{"compound": "Ca₄LaY₃Zn₄", "space_group": "Cm", "method": "optB88-vdW", "remark": "doubtful: it includes the strain energy of another functional's geometry", "ΔE_mix vs. I4mm CaLaZn and I4mm CaYZn [meV atom⁻¹]": 6.039}
{"compound": "Ca₄La₃YZn₄", "space_group": "Cm", "method": "vdW-DF3-opt2", "remark": "doubtful: it includes the strain energy of another functional's geometry", "ΔE_mix vs. I4mm CaLaZn and I4mm CaYZn [meV atom⁻¹]": 5.480}